First-principles data

- cubic GaRhLi₂ in F4̄3m, biaxially strained by -1.2% in the (001) plane: HSE theoretical VBM–CBM gap 0.00 eV
- orthorhombic Al₅N₃PAs in Imm2: PBEsol+D3(BJ) theoretical VBM–CBM gap 0.00 eV
- hexagonal HgSe in P6₃mc, cell parameters taken from HgS: SCAN theoretical VBM–CBM gap 0.00 eV; vs observed: unstrained HgSe (F-43m): band gap 0.0 eV (zero-gap material)
- FeGaAl in I4mm, at 4 GPa: LDA theoretical VBM–CBM gap 0.00 eV